Calculations on a complex of Ga incorporated on the Al sublattice and the O self-interstitial in alpha-Al2O3 (R-3c, No. 167) (defect charge +1, C1 point symmetry) with HSE06 at r2SCAN's lattice yield an oxygen–oxygen bond distance in the defect centre of 1.310 Å.

Calculations on an O atom (neighbours Ga at 1.82 Å (which has 4 O), Ga at 1.84 Å (4 O), Ga at 1.99 Å (5 O)) in amorphous Ga-Zn-O with Ga:Zn = 2:1 (non-defective cell, melt-quench realization 3, spectrum broadened by 1 eV, photon energies calibrated using the experimental ZnO peak) with r2SCAN with half a core hole (remark: such values missed their lab check; a learned potential made the glass) yield an oxygen K-edge photoabsorption onset (defined by σ reaching 0.25 Mb) of 533.11 eV, an O K-edge XAS centroid (528–548 eV) of 539.44 eV, an energy of the 1st of 2 peaks in the oxygen K-edge X-ray absorption spectrum of 536.6 eV and an E_peak (O K-edge XAS, 2nd of 2 peaks) of 541.8 eV.

With rev-vdW-DF2, we obtain for Si3H8(ads) → SiH3SiHSiH3(ads) + H(ads) on Si-terminated Mo3Si(110), PF3-precovered at 3.7 nm⁻² (in-plane cell area 1.35 nm²) (remark: the barrier may be too high, as the path starts above the reactants' lowest state; the layer rearranges into a higher form than its reference, and a lower one may exist) a Si-H bond length in the transition state (breaking bond) of 2.13 Å, a magnitude of the imaginary frequency at the transition state in the rigid-slab approximation of 437 1/cm, a net Bader charge of the adsorbate at the transition state of -0.34 e and a zero-point energy correction to the forward activation energy of -0.07 eV.

With optB88-vdW//rev-vdW-DF2, we obtain for the reaction Ir(hfac)(CO)2* → Ir(CO)2* + hfac* on Ir(111) precovered with 7.4 Si per nm² (1.61 nm² cell, hfac: hexafluoroacetylacetonate) (remark: the same calculation in rev-vdW-DF2 missed its lab check on clean surfaces' barriers; only an estimate, as no saddle converged; the clean surface's value is doubtful) a change in apparent activation energy relative to the clean surface, both measured from the gas phase of 0.09 eV.

With rev-vdW-DF2, we obtain for the band of the antisymmetric deformation of CH3 bonded to O (mixed with the antisymmetric deformation of CH3 bonded to C; umbrella of CH3 bonded to O; 2 modes per cell) at the reacting site after the step Si-H* + Hf(MeCp)2Me(OMe) → Si-Hf(MeCp)2(OMe)* + CH4 on (2×1)-reconstructed Si(100) surface with each dimer atom capped by a single H (in-plane cell area of 1.2 nm²) (remark: the product may have lower forms) an intensity-weighted band centre (harmonic) of 1423 1/cm.

Calculations on an O atom (bonded to 2 In, 1 Ga and 1 Zn; 3.71 Å from the defect) at an O vacancy with one H 2.3 Å away (charge -1; as H on metal; the missing O was bonded to 3 In and 1 Ga; the metals nearest to the vacant site are Ga at 1.8 Å, In at 2.1 Å, In at 2.3 Å, In at 2.7 Å and Zn at 3.0 Å) in amorphous multicomponent oxide with In, Ga and Zn cations in a mole ratio of 3:1:2 with HSE06 on r2SCAN geometries (remark: such values missed their lab check; a learned potential made the glass; the structure isn't a minimum in HSE06; it may ionize in a larger cell; metals trap two of the electrons, and in HSE06 such forms are almost never as stable as charge +1) yield a C_Q(¹⁷O) of -3.19 MHz.

With DD-PBE0 on HSE06 geometries, we obtain for a complex of Ta incorporated on the Hf sublattice and Y incorporated on the Hf sublattice in ferroelectric orthorhombic HfO2 (charge -1, spin 1/2, about C1 symmetry, nucleus: Hf with 7 O at 2.03 to 2.24 Å, 3.39 Å from the atom with the most spin) (remark: the electron may be partly the host's own) an atomic spin population (Voronoi partitioning) of 0.007 electrons.

With r2SCAN+rVV10, we obtain for one Kr atom in amorphous Y2Si2O7 (at one cell's bottleneck, in a ring of 4 Y, 1 Si and 5 O atoms, centred 1.51 Å from the nearest atom of the undisturbed glass, closest contact Kr to O 2.53 Å) (remark: not checked against measurements; a learned potential made the glass; bonds of the glass change; counted from a lower form of the glass; a lower path may be missing) an E_a for permeation (highest transition state on the easiest route through the glass vs. the free gas) of 4.64 eV, an activation energy for diffusion, from the most stable site to the top of the easiest path through the glass of 3.58 eV and a zero-point energy correction to the permeation barrier of 0.02 eV.

Calculations on a Zn atom (neighbours O at 1.88, 1.92, 2.03 and 2.06 Å; nearest metal Zn at 2.82 Å; 2.57 Å from the defect) at interstitial H (charge +1; as a hydroxyl; nearest metals Zn at 2.3 Å, Zn at 2.4 Å, In at 2.5 Å, Zn at 2.5 Å and Zn at 2.6 Å) in amorphous In-Zn-O with In:Zn = 1:2 with r²SCAN (remark: not checked against measurements; a learned potential made the glass; without the cell's charged background, about 0.2 eV higher per unit of positive charge; with the core hole its sign may differ) yield a Zn 1s BE shift (initial state only) vs. mean Zn BE of the defect-free film of 0.25 eV and an initial-state Zn 1s core-level shift (CLS) from the same atom's binding energy in the pristine structure of 0.33 eV.

Calculations on the solution-phase reaction HF + Sc(OH)2(NHScF(OH)(H2O))(H2O) → Sc(OH)2(NH2)(H2O) + ScF2(OH)(H2O) (H2O solvent) (undissociated solutes at 1 mol L⁻¹ in pure water, no explicit solvent molecules) with LC-ωPBE-D3(BJ)/SMD//B3LYP-D4 (remark: checked against only a few measurements; the continuum hydrates HF too weakly) yield a ΔG_rxn at 25 °C of -118.2 kJ mol⁻¹.

With HSE, we obtain for Mg on Ti's site next to a vacancy of O in rutile TiO2 (P42/mnm) (charge +1, spin 1/2, about C1 symmetry, nucleus: Mg with 5 O at 1.95 to 2.02 Å, part of the defect, 2.0 Å from the atom with the most spin) (remark: this charge is never the stable one) an e²qQ/h for ²⁵Mg of 11.1 MHz, an asymmetry of the EFG tensor of 0.16, an atomic spin population (Voronoi partitioning) of -0.005 electrons, an integrated s spin density inside the atomic PAW sphere of -0.001 electrons and a spin-up minus spin-down p occupation in the atom's PAW sphere of -0.002 electrons.

Calculations on an O atom (bonded to 2 Si at 1.61 to 1.65 Å with an angle of 148°; 2.2 Å from the defect's centre; 1.1 Å into the amorphous SiO2 from the Si/SiO2 interface at the channel's upper face) at an O vacancy (charge 0; 0.1 Å into the amorphous SiO2 from the Si/SiO2 interface at the channel's upper face) in a stack of Hf0.5Zr0.5O2/SiO2 bilayer on (001) silicon with PBEsol ΔSCF on HSE06 geometries (remark: atoms' shifts narrowly missed their lab check; one small model of the interface) yield an O 1s core-level shift (CLS) referenced to the same atom in the defect-free cell of -0.08 eV, an O 1s ΔBE, initial-state part (with defect minus without, same atom) of 0.12 eV and a final-state (screening) contribution to the O 1s binding energy shift relative to the same atom in the defect-free structure of -0.20 eV.

Calculations on perovskite CaTiO3 with 4 Na for Ca and 4 Nb for Ti in 8 formula units (one quasi-random cell, stress-free, space group P1) with r2SCAN+rVV10 (remark: not checked against measurements) yield an effective coordination number of Na of 7.7, a Δr_max(Na) from the ideal site of 0.22 Å, an avg. bond distance for Ti of 1.945 Å, a shortest bond distance involving titanium of 1.817 Å, an effective coordination number of Ti of 5.6 and a Δr_max(Ti) from the ideal site of 0.15 Å.

Calculations on ZB Al0.67Sc0.33N containing 8.33% zinc and 8.33% hafnium (cation basis) (zero external stress, random alloy modelled by one Al24Sc16Hf4Zn4N48 SQS) with GGA-PBEsol (remark: not checked against measurements) yield a cell parameter a of 4.594 Å.

Calculations on a Ge vacancy near the SiO2 interface with fully relaxed (001)-oriented Si0.25Ge0.75 (d = 9.0 Å into Si0.25Ge0.75, interface 2, 3 Ge + 1 Si neighbours bonded to the site, E_F at VBM of Si0.25Ge0.75, Ge reference) with HISS (remark: one site in one model; not converged with the cell's size; not checked against measurements) yield a formation energy of the +1 charge state of 4.11 eV, a formation energy of the -2 charge state of 5.23 eV and a formation energy of the -3 charge state of 6.28 eV.

With ωB97X-D3(BJ), we obtain for gaseous Fe(C2Me2)(CO)4 (name: (2-butyne)tetracarbonyliron) a shortest central atom–ligand distance d(Fe–C) of 1.796 Å, a maximum centre-to-ligand Fe–C distance of 2.078 Å, a C-Fe-C bond angle (min.) of 92 degrees, a widest C–Fe–C angle of 171 degrees, a smallest C-Fe-C2Me2 angle of 86 degrees and a largest C-Fe-C2Me2 angle of 124 degrees.

Calculations on an O atom (bonded to 3 Ga; to 2 Ga without the defect; 3.96 Å from the defect) at an O vacancy holding one H (charge +1; as H on metal; the missing O was bonded to 3 Ga; nearest metals Ga at 1.8 Å, Ga at 2.0 Å, Ga at 2.1 Å, Ga at 3.1 Å and Ga at 3.6 Å) in amorphous In-Ga oxide (In:Ga = 1:5) with LAK on r2SCAN geometries (remark: such values missed their lab check; a learned potential made the glass) yield a C_Q(¹⁷O) of 5.96 MHz.

With r2SCAN+rVV10//rev-vdW-DF2, we obtain for CH2 adsorbed on Mo(110) with a precoverage of 1.7 C6H6 nm⁻² (in-plane cell area 1.75 nm²) (remark: the same calculation in rev-vdW-DF2 missed its lab check on clean surfaces) an energy of formation from CH4(g) and H2(g) of 0.16 eV.

With rev-vdW-DF2//r2SCAN+rVV10, we obtain for the ligand transfer O* + COF2 → O-COF* + F*, which hands F to a top Ga atom (originally bonded to 3 O) on bare β-Ga2O3(010) (1.37 nm² cell) (remark: not checked against measurements; the surface is metastable, as it has a lower form) an adsorption energy before reaction (negative if bound) of -0.62 eV and a reaction energy referenced to the separated reactants of -3.15 eV.

With HSE06 ΔSCF on r2SCAN+rVV10 geometries, we obtain for a Cl atom (in Cl3Hf; bonded to Hf, and to Y of the surface; one of 2 alike) of reacted HfCl4 (split into Cl3Hf (on O and Y) and Cl (on Y)) on Y2O3(111) (bixbyite, clean surface) (surface concentration Γ = 0.52 nm⁻²) (remark: its lab check passed, but had no case like this; other products may be lower) a Cl 2p3/2 BE (vs. E_vac of the adsorbate-free surface, one-point calibration to experiment) of 202.88 eV.

With ωB97M-V/SMD//B3LYP-D4 with no outer waters, we obtain for the aqueous equilibrium [MoO3(C3H2O4)(H2O)]²⁻ + C3H4O4 ⇌ [MoO2(C3H2O4)(C3H3O4)(OH)]²⁻ + H2O (ligand, in any protonation state: malonate) (remark: not checked against measurements, and ωB97M-V/SMD's mean absolute error on binding constants is 9.3 log units) a log10(K_eq) at T = 25 °C of 5.1 and a standard reaction Gibbs energy at 25 °C of -28.9 kJ mol⁻¹.

Calculations on the aqueous conversion of [Ce(C5H7O2)(OH)(H2O)6]²⁺ (tricapped trigonal prismatic, singlet, ligand bound by 2 carbonyl O) to [Ce(C5H7O2)(OH)(H2O)5]²⁺ (dodecahedral, singlet, ligand bound by 2 carbonyl O) (balanced by liquid water; ligand, in any protonation state: acetylacetonate) with r2SCAN-D4/SMD//B3LYP-D4 with no outer waters (remark: not checked against measurements) yield a ΔG° at 25 °C of -6.6 kJ mol⁻¹.

Calculations on a surface Ga atom (bonded to 3 N, and to F of the adsorbate; 0.1 Å below the adsorbate-free surface's top heavy atom; one of 2 alike) beside the adsorbed product of the step WF6 → WF5* + F* on clean (10-10) surface of GaN (surface concentration Γ = 1.01 nm⁻²) with r2SCAN ΔSCF on r2SCAN+rVV10 geometries (remark: its lab check passed, but had no case like this; the product may have lower forms) yield a Ga 2p3/2 BE shift from the substrate signal of 0.51 eV, a Ga 2p3/2 XPS shift due to initial-state effects, measured from the substrate's own peak of 0.25 eV and a screening component of the substrate-referenced gallium 2p3/2 binding-energy shift of 0.26 eV.

Calculations on Al/W co-doped tetragonal ZrO2 (P42/nmc) with 12.5% Al and 6.25% W on the cation sites (zero external stress, random alloy modelled by one Zr26Al4W2O64 SQS) with r2SCAN+rVV10 (remark: this method missed its lab check; the tetragonal cell is distorted, and is tetragonal only on average) yield a relative energy (monoclinic phase = 0) of -11.0 meV per formula unit.